Task: estimate the r²SCAN+U result for MgVO3 in Cmcm.
Answer: root-mean-square displacement of Mg along one axis at 298 K 0.081 angstrom, root-mean-square displacement of V along one axis at 298 K 0.073 angstrom and root-mean-square displacement of O along one axis at 298 K 0.103 angstrom

Q: What does HSE06+SOC give for electrons as charge carriers in Cu2SiSe3 in Cc?
A: The S at carrier concentration 1e+18 cm⁻³ and T = 600 K is -367 μV K⁻¹, the S at carrier concentration 1e+19 cm⁻³ and T = 600 K is -186 μV K⁻¹ and the S at carrier concentration 1e+20 cm⁻³ and T = 600 K is -102 μV K⁻¹.

Task: estimate the r²SCAN+rVV10 and r²SCAN result for AgAlSe2 in P-4m2 (remark: signs depend on the cell's orientation).
Answer: piezo constant e15 -0.14 C m⁻² and piezo constant e31 -0.14 C m⁻²

Q: What does DFT (r2SCAN) give for YGa2 in P6/mmm (remark: without LO-TO splitting)?
A: The highest-frequency Γ mode without LO–TO splitting is 275 cm^-1.